Simulation summary

Crystal & Symmetry & Case & Functional & Remark & IP [eV] \\
\hline
Fe$_2$CaSi$_4$O$_{12}$(11$\bar{1}$) surface & C2, monoclinic & top layer Ca$_{0.5}$O (out of CaO), then Si, from the bulk band edges & HSE06 hybrid DFT & - & 8.21 \\
cubic perovskite cesium strontium fluoride(100) surface & - & top layer SrF$_2$, then CsF, from the bulk band edges & r2SCAN meta-GGA & - & 6.65 \\
CuTi$_2$O$_{10}$P$_2$(10$\bar{2}$) surface & P2$_1$/c, monoclinic & top layer O, then O and Ti, from the bulk band edges & r2SCAN meta-GGA & - & 7.06 \\
SmSF & P4/nmm & (001) surface, ending in S over Sm, from the bulk band edges & r2SCAN meta-GGA & 4f levels left out & 6.77 \\
Ba3Sc4O9 & R-3m & (02-27) surface, ending in Ba (out of Ba3Sc4O9) over Ba2Sc4O9 (out of Ba3Sc4O9) and Ba3Sc4O9, from the bulk band edges & r2SCAN meta-GGA & - & 3.73 \\
IrFeZnO$_6$(10$\bar{1}$2) surface & P$\bar{3}$1c, trigonal & top layer O, then 2 O, O and FeIr, from the bulk band edges & HSE06 hybrid DFT & - & 6.62 \\
Ni$_4$ZnO$_5$(105) surface & Immm, orthorhombic & top layer Ni4ZnO5, then Ni4ZnO5, from the bulk band edges & r2SCAN+U & - & 5.06 \\
Sr2ScO3F & P4/nmm & (001) surface, ending in F over Sr, from the bulk band edges & HSE06 hybrid DFT & - & 4.88 \\